Simulation summary

Within DFT (r2SCAN), monoclinic Ga₆Al₇ [C2/m, #12] is found to have a resistivity–mean free path product along the worst axis of 8.65 ×10⁻¹⁶ Ω m².

Within DFT (r2SCAN), Ca3NiPt8 [R-3m] is found to have a resistivity–mean free path product along the worst axis of 34.2 ×10⁻¹⁶ Ω m².

Within DFT (r2SCAN), rhombohedral MgZr₂ [R-3m, #166] is found to have a resistivity–mean free path product along the worst axis of 97.4 ×10⁻¹⁶ Ω m².

rhombohedral LaYCo₆ [R3m, #160] was studied in DFT (r2SCAN), where its resistivity–mean free path product along the worst axis equals 28.6 ×10⁻¹⁶ Ω m² and its spin polarization of the current equals 44 %.

Within DFT (r2SCAN), monoclinic Ac₂Fe₂Ge₂N [C2/m, #12] is found to have a resistivity–mean free path product along the worst axis of 79.2 ×10⁻¹⁶ Ω m².

orthorhombic La₃Si₂ [Immm, #71] was studied in DFT (r2SCAN), where its resistivity–mean free path product along the worst axis equals 38.0 ×10⁻¹⁶ Ω m² and its spin polarization of the current equals 66 %.

Within DFT (r2SCAN), monoclinic Ba₃ZnIn₃ [C2/m, #12] is found to have a resistivity–mean free path product along the worst axis of 98.8 ×10⁻¹⁶ Ω m².

Within DFT (r2SCAN), orthorhombic La₅PtZn₂ [Pbam, #55] is found to have a resistivity–mean free path product along the worst axis of 30.6 ×10⁻¹⁶ Ω m².

Mg4Pt15Al [P4/mmm] was studied in DFT (r2SCAN), where its resistivity–mean free path product along the worst axis equals 11.7 ×10⁻¹⁶ Ω m².

Within r2SCAN+rVV10, Th4GeAsSe2 [P2/m] is found to have a resistivity–mean free path product along the worst axis of 14.7 ×10⁻¹⁶ Ω m².

Within DFT (r2SCAN), tetragonal La₂NiPt₃Ge₄ [P-4m2, #115] is found to have a resistivity–mean free path product along the worst axis of 46.2 ×10⁻¹⁶ Ω m².

Within DFT (r2SCAN), trigonal Ba₆RhAgAu [P-31c, #163] is found to have a resistivity–mean free path product along the worst axis of 46.5 ×10⁻¹⁶ Ω m².

Within DFT (r2SCAN), orthorhombic TiCuSi [Pnma, #62] is found to have a resistivity–mean free path product along the worst axis of 23.8 ×10⁻¹⁶ Ω m².

Pd3Cu12Au [P4/mmm] was studied in DFT (r2SCAN), where its resistivity–mean free path product along the worst axis equals 10.5 ×10⁻¹⁶ Ω m².

tetragonal CaLaY₂Ru [P4/mmm, #123] was studied in DFT (r2SCAN), where its resistivity–mean free path product along the worst axis equals 30.8 ×10⁻¹⁶ Ω m².

Within DFT (r2SCAN), Nb3Be3Ga2 [Cmcm] is found to have a resistivity–mean free path product along the worst axis of 33.0 ×10⁻¹⁶ Ω m².

monoclinic CoMn₂Ti₂S₈ [C2/m, #12] was studied in DFT (r2SCAN), where its resistivity–mean free path product along the worst axis equals 83.5 ×10⁻¹⁶ Ω m² and its spin polarization of the current equals 100 %.

Within DFT (r2SCAN), orthorhombic TiTe [Pnma, #62] is found to have a resistivity–mean free path product along the worst axis of 165 ×10⁻¹⁶ Ω m².

tetragonal LaHfPd₆ [P4/mmm, #123] was studied in DFT (r2SCAN), where its resistivity–mean free path product along the worst axis equals 34.0 ×10⁻¹⁶ Ω m².

Within DFT (r2SCAN), orthorhombic Y₂Ni₅Zn₅ [Pmmm, #47] is found to have a resistivity–mean free path product along the worst axis of 17.6 ×10⁻¹⁶ Ω m².

Within DFT (r2SCAN), PtAg2Zn5 [I4/mmm] is found to have a resistivity–mean free path product along the worst axis of 11.9 ×10⁻¹⁶ Ω m².

orthorhombic ordered Zr₀.₂₅Ti₀.₇₅ [Pmmn, #59] was studied in DFT (r2SCAN), where its resistivity–mean free path product along the worst axis equals 15.6 ×10⁻¹⁶ Ω m².

rhombohedral Zr₈C₃ON₃ [R-3m, #166] was studied in DFT (r2SCAN), where its resistivity–mean free path product along the worst axis equals 16.6 ×10⁻¹⁶ Ω m².

CrTi3Te6 [R-3] was studied in DFT (r2SCAN), where its resistivity–mean free path product along the worst axis equals 103 ×10⁻¹⁶ Ω m² and its spin polarization of the current equals 97 %.

monoclinic Ag₂In₈Ga [C2/m, #12] was studied in DFT (r2SCAN), where its resistivity–mean free path product along the worst axis equals 14.5 ×10⁻¹⁶ Ω m².

tetragonal Zr₃Si₂ [P4/mbm, #127] was studied in DFT (r2SCAN), where its resistivity–mean free path product along the worst axis equals 15.4 ×10⁻¹⁶ Ω m².

Within DFT (r2SCAN), rhombohedral BaRhZnGa [R3m, #160] is found to have a resistivity–mean free path product along the worst axis of 33.3 ×10⁻¹⁶ Ω m².

tetragonal Cu₄ScSe₄ [I-42m, #121] was studied in DFT (r2SCAN), where its resistivity–mean free path product along the worst axis equals 25.5 ×10⁻¹⁶ Ω m².

tetragonal TaRhPt₂ [P4/mmm, #123] was studied in DFT (r2SCAN), where its resistivity–mean free path product along the worst axis equals 42.7 ×10⁻¹⁶ Ω m².

Within DFT (r2SCAN), tetragonal ScZr₃Sb₂ [I4mm, #107] is found to have a resistivity–mean free path product along the worst axis of 25.3 ×10⁻¹⁶ Ω m².

Within DFT (r2SCAN), trigonal Fe₂Si₃ [P-3m1, #164] is found to have a resistivity–mean free path product along the worst axis of 11.2 ×10⁻¹⁶ Ω m².

monoclinic LaY₂AcSe₄ [P2/m, #10] was studied in r2SCAN+rVV10, where its resistivity–mean free path product along the worst axis equals 15.8 ×10⁻¹⁶ Ω m².